Relaxed structures from a DFT study of an O vacancy near the interface of amorphous Al2O3 on ZnO(11-20)

They can include metastable forms and reference structures, such as a clean host or a free molecule. Learned potentials proposed many of the starting structures, and made any amorphous part.

A reaction's end (Al50H2O138Zn64, charge +2), relaxed in r2SCAN under constraints:
254
Lattice="11.2082 0 0 0 10.4233 0 0 0 24.4161" pbc="T T T"
Zn 7.515 2.705 0.271
O 3.912 7.17 0.531
O 9.669 1.748 0.596
Zn 3.805 5.172 0.64
O 7.557 10.066 0.607
Zn 9.547 10.213 0.598
O 7.541 4.622 0.689
Zn 1.859 2.628 0.808
O 1.851 4.618 0.764
Zn 1.963 7.917 0.777
O 1.98 9.823 0.774
O 3.772 2.084 0.869
O 9.455 7.281 0.859
Zn 7.625 7.95 0.851
Zn 3.723 0.077 0.958
Zn 9.295 5.257 0.965
O 6.723 2.091 2.192
Zn 6.727 0.136 2.318
Zn 10.344 2.527 2.261
O 4.727 4.654 2.293
Zn 6.635 5.21 2.251
Zn 4.818 7.806 2.264
O 4.879 9.796 2.334
O 10.384 9.771 2.336
Zn 1.031 10.399 2.338
O 1.033 1.963 2.396
Zn 4.883 2.691 2.406
O 10.407 4.521 2.378
O 1.119 7.182 2.441
O 6.673 7.204 2.375
Zn 10.475 7.817 2.442
Zn 1.033 5.231 2.48
O 9.476 1.961 3.934
Zn 7.619 2.626 3.851
O 7.587 4.596 3.918
O 3.914 7.202 3.922
O 7.62 9.787 3.902
Zn 9.483 10.409 3.944
O 3.913 1.963 3.957
Zn 2.037 2.567 3.976
O 2.031 4.545 4.008
Zn 3.878 5.227 3.962
Zn 9.461 5.168 3.998
O 9.486 7.146 4.011
Zn 2.052 7.835 4.025
Zn 7.623 7.803 3.976
O 2.043 9.803 3.961
Zn 3.916 10.402 3.955
O 6.726 1.955 5.515
Zn 10.449 2.563 5.524
Zn 6.7 5.189 5.545
O 10.453 9.749 5.543
Zn 6.725 10.398 5.538
O 1.108 1.943 5.606
Zn 4.861 2.584 5.558
O 10.446 4.538 5.588
O 4.831 4.563 5.565
Zn 1.102 5.17 5.621
O 1.114 7.147 5.63
O 6.712 7.164 5.614
Zn 4.849 7.787 5.553
Zn 10.452 7.771 5.593
O 4.865 9.76 5.551
Zn 1.106 10.391 5.569
Zn 7.68 2.553 7.115
Zn 3.931 10.378 7.147
O 3.939 1.933 7.183
O 9.546 1.919 7.177
Zn 2.072 2.555 7.196
O 2.056 4.53 7.232
O 7.658 4.53 7.154
Zn 9.526 5.147 7.203
Zn 3.917 5.166 7.187
O 3.933 7.142 7.199
O 9.528 7.124 7.227
Zn 2.064 7.765 7.224
Zn 7.667 7.769 7.206
O 2.07 9.74 7.17
O 7.678 9.744 7.154
Zn 9.539 10.366 7.152
Zn 10.513 2.536 8.749
Zn 6.731 5.162 8.745
O 4.906 9.725 8.739
O 6.782 1.907 8.772
Zn 4.922 2.557 8.752
O 4.868 4.532 8.816
O 10.48 4.508 8.829
Zn 10.494 7.722 8.801
Zn 4.893 7.754 8.79
O 10.501 9.701 8.766
Zn 1.149 10.366 8.77
Zn 6.761 10.353 8.769
O 1.171 1.921 8.861
Zn 1.145 5.125 8.855
O 1.152 7.107 8.879
O 6.766 7.137 8.88
Zn 7.736 2.525 10.341
O 7.666 4.502 10.345
O 2.127 9.688 10.334
Zn 9.57 10.331 10.331
Zn 3.973 10.37 10.312
O 4.033 1.927 10.396
O 9.617 1.881 10.421
Zn 2.17 2.536 10.437
Zn 3.95 5.123 10.431
Zn 9.542 5.065 10.443
Zn 2.17 7.723 10.419
O 7.714 9.714 10.396
O 2.075 4.52 10.494
O 4.031 7.099 10.457
O 9.551 7.064 10.46
Zn 7.699 7.745 10.472
Zn 10.73 2.461 11.913
O 4.946 9.699 11.899
O 6.817 1.876 12.039
Zn 6.806 5.118 11.994
Zn 10.567 7.635 11.966
O 10.618 9.652 11.983
Zn 1.341 10.27 12.022
O 1.349 1.8 12.127
Zn 4.893 2.503 12.063
O 10.524 4.412 12.078
O 4.92 4.529 12.128
Zn 4.911 7.704 12.111
Zn 6.813 10.248 12.079
Zn 1.206 5.069 12.204
O 1.236 7.124 12.178
O 6.846 7.096 12.327
O 8.05 4.241 13.177
O 8.19 9.307 13.236
O 2.653 9.383 13.222
O 3.759 1.58 13.381
O 9.296 1.591 13.353
Al 7.748 2.539 13.414
O 2.479 4.156 13.431
O 3.713 6.784 13.438
Al 9.69 10.22 13.385
Al 4.158 10.286 13.458
Al 4.009 5.033 13.627
O 9.496 6.712 13.583
Al 2.211 7.736 13.575
Al 9.737 4.802 13.694
Al 7.901 7.609 13.707
Al 2.204 2.365 13.787
O 0.569 2.807 14.36
O 0.229 5.453 14.368
O 5.565 9.956 14.395
O 10.938 0.185 14.568
O 6.77 2.031 14.791
Al 10.373 1.932 14.863
O 4.932 4.276 14.922
O 1.022 8.101 14.919
Al 10.824 6.981 14.992
O 9.521 3.651 15.105
H 9.618 8.558 15.152
Al 1.307 4.324 15.299
Al 6.654 0.337 15.42
O 7.454 7.238 15.383
H 8.734 9.526 15.41
O 8.438 0.031 15.652
O 2.289 0.365 15.673
Al 0.871 9.809 15.679
O 2.521 2.959 15.757
O 2.731 5.527 15.773
Al 6.105 3.206 15.95
Al 3.756 4.133 16.321
O 4.889 7.702 16.34
O 6.892 4.79 16.406
Al 6.16 6.428 16.516
O 10.139 1.78 16.631
O 10.19 6.563 16.597
Al 3.083 1.46 16.843
Al 10.039 3.542 16.807
Al 8.647 7.402 16.757
O 4.626 2.645 16.925
O 0.396 4.355 16.884
Al 3.413 6.736 17.024
O 6.225 0.018 17.079
Al 9.462 0.181 17.222
O 11.09 9.736 17.224
O 7.214 2.544 17.325
O 4.622 5.403 17.48
O 1.711 6.881 17.738
Al 4.962 9.1 17.658
O 3.816 0.006 17.82
O 8.76 8.859 17.762
Al 7.457 4.186 17.947
O 7.288 6.858 17.901
Al 0.202 5.915 17.98
O 9.187 4.346 18.148
Al 6.928 1.132 18.316
O 2.116 1.622 18.428
O 3.909 7.836 18.498
O 8.614 0.729 18.704
O 2.804 4.184 18.829
Al 11.088 9.01 18.876
Al 7.572 8.283 18.98
Al 1.319 3.077 19.116
Al 4.524 4.514 19.067
O 10.633 7.282 19.103
Al 2.775 0.163 19.22
Al 2.362 7.671 19.199
O 6.099 9.226 19.195
O 6.275 4.127 19.252
O 1.607 9.244 19.337
O 10.858 2.383 19.41
O 0.375 4.749 19.389
Al 9.966 3.949 19.783
O 6.23 1.491 19.99
Al 9.664 1.266 20.147
O 10.369 9.943 20.2
O 8.614 2.792 20.313
O 2.145 6.635 20.509
O 8.129 7.765 20.54
Al 6.949 3.122 20.615
Al 5.653 10.299 20.556
Al 2.343 4.822 20.714
Al 9.77 6.963 20.666
O 3.857 10.332 20.68
O 4.199 4.753 20.796
O 1.797 3.062 20.869
O 9.455 5.235 20.921
O 6.853 4.41 21.838
O 11.017 7.642 21.766
O 6.624 9.662 21.879
O 1.348 0.193 22.039
O 10.099 1.164 21.989
Al 10.86 9.919 21.975
Al 1.637 1.998 22.217
Al 5.265 5.104 22.15
O 5.431 6.863 22.165
Al 1.577 7.093 22.177
Al 7.079 7.794 22.172
O 1.829 5.271 22.393
Al 3.088 10.124 22.384
Al 8.635 4.947 22.547
O 2.899 8.282 22.549
O 3.275 1.591 22.75
O 8.465 6.797 22.8
O 8.747 3.282 23.092
Al 10.094 2.273 23.381
Al 4.549 7.936 23.433
O 0.646 2.811 23.487
O 4.597 4.178 23.521
O 10.15 9.216 23.456
O 6.107 1.582 23.631
O 10.273 5.307 23.604
Al 10.205 7.36 23.577
O 4.493 9.818 23.583
Al 6.342 10.171 23.645
Al 4.537 2.403 23.697
Al 0.816 5.046 23.783
O 6.364 8.252 23.849
O 0.843 6.975 23.928

A reaction's end (Al50H2O138Zn64, charge +2), relaxed in r2SCAN:
254
Lattice="11.2082 0 0 0 10.4233 0 0 0 24.4161" pbc="T T T"
Zn 7.479 2.739 0.22
O 7.57 4.752 0.487
O 3.895 7.192 0.531
O 9.717 1.763 0.604
Zn 3.77 5.195 0.625
O 7.538 10.109 0.557
Zn 9.541 10.245 0.615
O 1.821 4.636 0.727
O 3.74 2.098 0.839
Zn 1.819 2.633 0.751
Zn 1.946 7.933 0.756
Zn 7.615 8.009 0.809
O 1.96 9.833 0.797
Zn 3.702 0.094 0.94
O 9.445 7.331 0.871
Zn 9.32 5.307 1.027
O 6.74 2.155 2.13
Zn 6.655 5.245 2.131
O 4.755 4.677 2.249
Zn 4.819 7.838 2.24
Zn 6.726 0.182 2.276
Zn 10.354 2.539 2.271
O 6.677 7.232 2.333
O 4.881 9.832 2.318
Zn 1.024 0.002 2.353
O 1.044 1.989 2.383
Zn 4.872 2.708 2.356
O 10.404 4.537 2.412
O 1.11 7.196 2.436
O 10.374 9.8 2.363
Zn 1.039 5.244 2.456
Zn 10.476 7.851 2.457
Zn 7.622 2.656 3.818
O 7.585 4.631 3.837
O 3.933 1.983 3.928
O 9.473 1.984 3.943
Zn 3.909 5.244 3.927
O 3.923 7.221 3.902
Zn 7.619 7.828 3.938
O 7.609 9.819 3.868
Zn 3.919 10.419 3.944
Zn 9.477 0.007 3.974
Zn 2.053 2.587 3.95
O 2.055 4.568 3.983
Zn 9.461 5.192 4.029
O 9.483 7.17 4.022
Zn 2.058 7.848 4.01
O 2.045 9.818 3.974
O 6.741 1.975 5.488
Zn 4.872 2.598 5.534
Zn 10.456 2.573 5.533
O 4.853 4.577 5.537
Zn 6.724 5.198 5.503
Zn 4.858 7.8 5.533
O 4.867 9.776 5.548
Zn 6.729 10.414 5.517
O 1.117 1.958 5.577
O 10.459 4.552 5.607
Zn 1.121 5.184 5.595
O 1.122 7.163 5.625
O 6.722 7.175 5.583
Zn 10.46 7.789 5.599
O 10.449 9.769 5.578
Zn 1.107 10.403 5.58
Zn 7.692 2.56 7.096
O 7.678 4.54 7.128
O 7.679 9.747 7.132
Zn 3.931 10.383 7.149
O 3.953 1.94 7.161
O 9.556 1.927 7.191
Zn 2.083 2.565 7.162
O 2.083 4.543 7.206
Zn 9.55 5.147 7.238
Zn 3.951 5.171 7.17
O 3.947 7.149 7.183
O 9.542 7.128 7.235
Zn 2.079 7.774 7.217
Zn 7.678 7.77 7.176
O 2.066 9.749 7.19
Zn 9.544 10.371 7.208
Zn 4.935 2.552 8.732
Zn 6.761 10.351 8.746
O 1.178 1.916 8.811
O 6.796 1.908 8.761
Zn 10.519 2.528 8.774
O 4.916 4.529 8.796
Zn 1.165 5.142 8.821
Zn 6.789 5.142 8.757
Zn 10.505 7.734 8.802
Zn 4.916 7.755 8.768
O 4.895 9.729 8.755
O 10.487 9.712 8.844
Zn 1.144 10.359 8.8
O 10.506 4.506 8.873
O 1.165 7.123 8.882
O 6.785 7.122 8.855
Zn 7.761 2.497 10.331
Zn 3.948 10.359 10.335
O 4.043 1.922 10.379
O 9.627 1.866 10.443
Zn 2.179 2.556 10.354
O 2.113 4.539 10.444
O 7.757 4.476 10.357
Zn 3.997 5.112 10.409
O 4.037 7.093 10.429
Zn 2.187 7.727 10.425
Zn 7.744 7.739 10.419
O 2.093 9.689 10.394
O 7.721 9.703 10.354
Zn 9.636 5.042 10.541
O 9.594 7.044 10.475
Zn 9.595 10.302 10.482
Zn 10.661 7.722 11.901
O 4.966 9.7 11.919
O 1.318 1.801 12.005
Zn 10.653 2.407 11.995
Zn 4.933 2.486 12.033
Zn 6.917 5.018 12.026
Zn 6.838 10.258 12.029
O 6.863 1.887 12.074
O 5.019 4.503 12.095
Zn 4.926 7.702 12.061
Zn 1.257 10.244 12.101
O 10.622 4.389 12.233
Zn 1.272 5.084 12.182
O 1.277 7.119 12.242
O 10.554 9.655 12.17
O 6.82 6.997 12.256
O 8.138 9.207 13.105
O 2.669 9.408 13.241
O 3.752 1.587 13.341
O 2.581 4.115 13.252
O 8.169 4.227 13.299
O 9.318 1.532 13.441
O 9.504 6.62 13.429
O 3.779 6.776 13.423
Al 2.195 2.405 13.499
Al 7.805 2.523 13.467
Al 4.18 10.305 13.477
Al 4.065 5.008 13.551
Al 7.864 7.558 13.559
Al 2.288 7.749 13.614
Al 9.548 10.051 13.783
Al 9.88 4.783 13.888
H 9.98 7.17 14.112
O 0.651 2.576 14.366
O 5.564 10.027 14.457
O 11.043 0.103 14.63
O 0.411 5.325 14.71
H 9.975 8.399 14.841
Al 10.389 1.795 14.932
O 6.815 2.112 14.865
O 4.85 4.349 14.965
O 1.357 8.075 15.138
O 9.722 3.578 15.263
O 7.777 7.306 15.3
Al 6.779 0.361 15.393
O 8.515 10.334 15.438
Al 0.896 3.831 15.596
O 2.345 0.374 15.84
Al 0.961 9.781 15.768
O 2.76 5.892 15.909
O 2.465 3.108 15.989
Al 6.137 3.342 15.981
Al 0.954 6.553 15.993
Al 9.254 7.831 16.249
O 6.943 4.904 16.311
Al 3.699 4.285 16.403
Al 6.611 6.62 16.439
O 5.316 7.828 16.392
O 10.362 6.545 16.597
O 10.101 1.593 16.669
Al 3.114 1.554 16.93
Al 3.885 6.865 16.899
O 4.697 2.78 16.99
Al 9.311 0.035 17.122
O 6.338 0.251 17.081
Al 9.693 3.264 17.109
O 0.242 3.974 17.239
O 10.934 9.493 17.173
O 7.577 2.849 17.39
O 4.624 5.421 17.563
O 8.57 8.76 17.584
Al 5.066 9.305 17.611
O 1.26 6.771 17.782
O 3.943 0.188 17.926
Al 7.43 4.699 18.051
O 7.236 6.565 18.105
O 3.667 8.034 18.151
Al 7.034 1.393 18.29
O 9.233 4.61 18.318
Al 10.919 5.848 18.252
O 2.028 1.598 18.43
O 8.601 0.667 18.666
O 2.712 4.193 18.751
Al 1.174 3.114 18.946
Al 7.545 8.117 18.902
Al 10.996 8.94 18.922
Al 2.225 7.605 19
Al 4.452 4.449 19.07
O 6.069 9.121 19.118
Al 2.725 0.149 19.207
O 10.318 7.293 19.241
O 1.536 9.214 19.242
O 10.698 2.434 19.299
O 6.231 4.133 19.264
O 0.312 4.798 19.629
O 6.215 1.513 19.928
Al 9.894 3.952 19.964
Al 9.623 1.243 20.114
O 10.332 9.949 20.203
O 8.552 2.749 20.346
O 2.169 6.688 20.421
Al 5.64 10.289 20.438
Al 6.897 3.144 20.625
Al 2.16 4.821 20.597
O 7.98 7.784 20.551
O 3.838 10.297 20.643
O 1.688 3.021 20.761
O 4.08 4.714 20.776
Al 9.564 6.971 20.884
O 9.323 5.214 21.067
O 10.986 7.686 21.777
O 6.548 9.695 21.832
O 6.764 4.394 21.885
O 1.344 0.181 21.989
O 10.121 1.186 21.962
Al 10.856 9.925 21.968
Al 1.606 2.001 22.136
Al 5.159 5.104 22.11
Al 1.557 7.117 22.1
Al 7.003 7.832 22.141
O 5.376 6.862 22.162
O 1.714 5.297 22.298
Al 3.082 10.13 22.339
O 2.872 8.288 22.54
O 3.246 1.605 22.692
Al 8.521 4.947 22.722
O 8.495 6.896 22.754
O 8.716 3.236 23.097
Al 10.099 2.269 23.374
O 0.646 2.815 23.447
Al 4.509 7.95 23.42
O 4.516 4.198 23.508
O 10.171 9.264 23.483
O 6.061 1.615 23.606
Al 10.224 7.417 23.607
O 4.456 9.837 23.575
Al 6.298 10.209 23.596
Al 4.484 2.422 23.657
Al 0.784 5.077 23.744
O 10.229 5.319 23.657
O 6.334 8.282 23.818
O 0.837 6.987 23.91

A reaction's end (Al50H2O138Zn64, charge +2), relaxed in r2SCAN:
254
Lattice="11.2082 0 0 0 10.4233 0 0 0 24.4161" pbc="T T T"
Zn 7.511 2.709 0.269
O 3.911 7.172 0.528
O 9.669 1.749 0.596
Zn 3.802 5.174 0.637
O 7.554 10.068 0.605
Zn 9.544 10.215 0.597
O 7.538 4.625 0.69
Zn 1.856 2.629 0.805
O 1.848 4.62 0.763
Zn 1.961 7.919 0.776
Zn 7.622 7.951 0.845
O 1.978 9.824 0.776
O 3.77 2.085 0.865
O 9.452 7.283 0.857
Zn 3.721 0.079 0.953
Zn 9.292 5.258 0.963
O 6.72 2.093 2.192
Zn 6.724 0.138 2.316
Zn 10.341 2.53 2.261
O 4.724 4.656 2.292
Zn 6.631 5.213 2.251
Zn 4.815 7.809 2.26
O 4.875 9.799 2.332
O 10.381 9.773 2.336
Zn 1.028 10.402 2.337
O 1.031 1.966 2.395
Zn 4.88 2.692 2.403
O 10.404 4.524 2.377
O 1.115 7.184 2.44
O 6.67 7.207 2.372
Zn 10.472 7.819 2.439
Zn 1.03 5.233 2.478
O 9.472 1.964 3.934
Zn 7.615 2.629 3.851
O 7.583 4.599 3.918
O 3.91 7.205 3.919
O 7.616 9.791 3.904
Zn 9.479 10.412 3.942
O 3.91 1.966 3.955
Zn 2.034 2.57 3.974
O 2.027 4.548 4.008
Zn 3.874 5.23 3.96
Zn 9.457 5.171 3.996
O 9.482 7.149 4.009
Zn 2.048 7.838 4.022
Zn 7.619 7.807 3.972
O 2.04 9.806 3.961
Zn 3.913 10.405 3.952
O 6.723 1.958 5.516
Zn 10.446 2.567 5.523
Zn 6.696 5.192 5.543
Zn 4.844 7.79 5.549
O 4.862 9.764 5.549
O 10.449 9.753 5.542
Zn 6.722 10.402 5.54
O 1.104 1.947 5.606
Zn 4.857 2.587 5.556
O 10.442 4.542 5.588
O 4.827 4.566 5.564
Zn 1.098 5.173 5.619
O 1.109 7.151 5.628
O 6.707 7.168 5.611
Zn 10.448 7.775 5.59
Zn 1.102 10.395 5.567
Zn 7.675 2.557 7.116
Zn 3.928 10.381 7.144
Zn 9.533 10.372 7.148
O 3.936 1.936 7.183
O 9.542 1.924 7.178
Zn 2.068 2.558 7.196
O 2.05 4.534 7.231
O 7.653 4.534 7.153
Zn 3.912 5.169 7.185
Zn 9.521 5.152 7.202
O 3.927 7.145 7.195
O 9.523 7.128 7.224
Zn 2.058 7.77 7.221
Zn 7.662 7.774 7.201
O 2.066 9.744 7.169
O 7.673 9.749 7.16
Zn 10.509 2.543 8.748
Zn 6.726 5.167 8.743
O 4.904 9.729 8.736
O 6.779 1.91 8.775
Zn 4.919 2.561 8.751
O 4.863 4.536 8.814
O 10.473 4.515 8.831
Zn 10.487 7.727 8.799
Zn 4.886 7.758 8.785
O 10.495 9.706 8.762
Zn 1.144 10.371 8.767
Zn 6.759 10.356 8.778
O 1.167 1.925 8.862
Zn 1.138 5.13 8.853
O 1.144 7.112 8.875
O 6.759 7.143 8.875
Zn 7.731 2.527 10.345
O 7.66 4.505 10.344
O 2.125 9.692 10.328
Zn 9.564 10.341 10.32
Zn 3.969 10.377 10.305
O 4.029 1.933 10.396
O 9.615 1.891 10.424
Zn 2.166 2.539 10.44
Zn 3.942 5.124 10.428
Zn 9.535 5.073 10.445
O 4.018 7.1 10.447
Zn 2.158 7.727 10.416
O 7.707 9.726 10.42
O 2.067 4.523 10.492
O 9.543 7.072 10.457
Zn 7.692 7.755 10.462
Zn 10.735 2.477 11.912
O 4.936 9.7 11.893
O 6.813 1.883 12.046
Zn 6.791 5.117 11.988
Zn 10.557 7.638 11.968
O 10.62 9.662 11.966
Zn 1.345 10.276 12.015
O 1.346 1.803 12.131
Zn 4.887 2.509 12.065
O 10.52 4.425 12.084
O 4.906 4.535 12.13
Zn 4.886 7.706 12.102
Zn 6.803 10.249 12.109
Zn 1.201 5.079 12.201
O 1.226 7.131 12.175
O 6.825 7.102 12.305
O 8.046 4.261 13.178
O 2.646 9.384 13.225
O 9.288 1.601 13.348
O 8.218 9.289 13.266
O 3.754 1.585 13.381
Al 7.745 2.559 13.416
O 2.461 4.165 13.435
O 3.697 6.791 13.437
Al 9.69 10.241 13.354
Al 4.151 10.291 13.45
Al 3.993 5.04 13.632
O 9.483 6.728 13.572
Al 2.19 7.739 13.581
Al 9.737 4.819 13.703
Al 7.877 7.591 13.681
Al 2.2 2.368 13.805
O 0.556 2.808 14.359
O 0.205 5.481 14.393
O 5.582 9.975 14.365
O 10.901 0.163 14.578
O 6.769 2.048 14.792
Al 10.359 1.934 14.861
O 4.923 4.281 14.92
O 1 8.115 14.921
Al 10.776 7.019 15.031
O 9.512 3.653 15.104
Al 1.294 4.339 15.298
H 9.641 8.36 15.334
Al 6.637 0.363 15.421
O 7.442 7.25 15.36
H 8.631 9.523 15.404
O 8.422 0.026 15.65
O 2.274 0.388 15.651
O 2.516 2.967 15.744
Al 0.866 9.818 15.68
O 2.727 5.535 15.769
Al 6.096 3.221 15.95
Al 3.747 4.14 16.322
O 4.889 7.711 16.339
O 6.888 4.8 16.4
Al 6.175 6.447 16.507
O 10.122 1.779 16.625
O 10.186 6.504 16.637
Al 8.687 7.448 16.703
Al 3.075 1.467 16.836
Al 10.037 3.546 16.808
O 4.617 2.648 16.919
O 0.407 4.329 16.898
Al 3.414 6.739 17.026
O 6.215 0.03 17.075
Al 9.463 0.181 17.225
O 11.098 9.746 17.228
O 7.202 2.554 17.322
O 4.619 5.407 17.479
O 1.711 6.878 17.738
Al 4.96 9.102 17.659
O 3.802 0.001 17.802
O 8.778 8.875 17.762
Al 7.455 4.198 17.941
O 7.311 6.882 17.869
Al 0.2 5.91 17.986
O 9.183 4.332 18.154
Al 6.925 1.141 18.314
O 2.112 1.623 18.419
O 3.908 7.84 18.5
O 8.61 0.74 18.702
O 2.802 4.184 18.822
Al 11.086 9.014 18.879
Al 7.583 8.283 18.964
Al 1.314 3.079 19.107
Al 4.521 4.519 19.065
O 10.642 7.287 19.111
Al 2.773 0.164 19.212
O 6.275 4.136 19.25
Al 2.358 7.673 19.198
O 6.106 9.229 19.186
O 1.606 9.247 19.338
O 10.855 2.382 19.408
O 0.375 4.75 19.398
Al 9.963 3.947 19.786
O 6.225 1.497 19.986
Al 9.661 1.268 20.148
O 10.365 9.947 20.201
O 8.612 2.79 20.323
O 2.144 6.636 20.509
O 8.127 7.765 20.532
Al 5.655 10.3 20.549
Al 6.947 3.127 20.611
Al 2.335 4.822 20.709
Al 9.769 6.965 20.665
O 3.858 10.333 20.671
O 4.193 4.753 20.793
O 1.796 3.06 20.862
O 9.452 5.236 20.92
O 6.85 4.412 21.837
O 11.015 7.643 21.769
O 6.624 9.664 21.874
O 1.348 0.194 22.036
O 10.099 1.167 21.991
Al 10.859 9.922 21.975
Al 5.261 5.106 22.146
Al 1.635 1.999 22.212
O 5.429 6.865 22.16
Al 1.575 7.094 22.175
Al 7.078 7.796 22.164
O 1.824 5.27 22.39
Al 3.088 10.126 22.377
Al 8.633 4.95 22.545
O 2.897 8.284 22.545
O 3.275 1.592 22.744
O 8.463 6.8 22.796
O 8.745 3.286 23.096
Al 10.093 2.276 23.382
Al 4.547 7.938 23.429
O 0.645 2.812 23.485
O 4.594 4.181 23.519
O 10.149 9.219 23.456
O 6.106 1.584 23.63
O 10.271 5.31 23.603
Al 10.204 7.362 23.575
O 4.492 9.821 23.578
Al 6.34 10.173 23.642
Al 4.535 2.404 23.693
Al 0.814 5.048 23.782
O 6.362 8.254 23.843
O 0.843 6.976 23.927
